When diffusive transport of cobalt along the Σ3[1-10](111) symmetric tilt GB in copper (fcc) is calculated with RPBE (remark: the same calculation in r2SCAN missed its lab check), the relative energy of substitutional Co, referenced to the most stable Co state there is 0.00 eV and the E(Co_Cu + V_Cu pair) − E(most stable Co state there) is 1.01 eV. When Co diffusion along the coincidence interface of Cu(111) with Ti-terminated TiN(111) (matched at 4:3 surface cells, rotated by 30°, TiN strained by -2.4% and -2.4%) is calculated with r²SCAN (remark: this method missed its lab check; an idealized interface), the relative energy of substitutional Co, referenced to the most stable Co state there is 0.00 eV.